First-principles data

[v2-sregTM] Pt3ReY2Si4 [P-4m2, tetragonal]: near-Fermi-level density of states (DOS, window half-width ≈ 0.2 eV) = 0.362 states/eV per atom
[PBEsol] Fe3GeO4 [I-42m, tetragonal], at 1.5 GPa (remark: not the ground state): near-Fermi-level density of states (DOS, window half-width ≈ 0.2 eV) = 0.695 states/eV per atom, spin polarization around the Fermi energy = -99.14 %, max. atomic spin moment m_s = 3.381 μ_B